Q: What does r2SCAN0 give for AlGa3Sb4 (P3m1) (at 2 GPa)?
A: The calculated VBM–CBM gap is 1.7 eV.